Simulation summary

We ran HSE06 hybrid DFT on the V_In–N_O complex in cubic In2O3 (charge 0, spin 1, on the In site with 6 O at a mean 2.19 Å, about C1 symmetry, nucleus: In with 5 O at 2.12 to 2.16 Å, 3.42 Å from the atom with the most spin) and found that its ¹¹⁵In nuclear quadrupole coupling constant is 252 MHz, its electric field gradient asymmetry parameter is 0.30, its N↑ − N↓ in the atom's Voronoi cell is 0.010 electrons, its PAW-sphere s spin population of the atom is 0.002 electrons, its l = 1 component of the spin population in the atom's PAW sphere is 0.004 electrons and its d contribution to the site's PAW-sphere spin magnetisation is 0.003 electrons. When the V_In–Hf_In complex in GaInO4Zn [P2/m] (Ga and Zn ordered in rows, charge -1, spin 1/2, on the In site with 6 O at a mean 2.19 Å and the In site with 6 O at a mean 2.19 Å, about C1 symmetry, nucleus: In with 6 O at 2.11 to 2.26 Å, 3.99 Å from the atom with the most spin) is calculated with PBEsol on HSE06 geometries (remark: the sign means little, as η is near 1), the ¹¹⁵In nuclear quadrupole coupling constant is -126 MHz.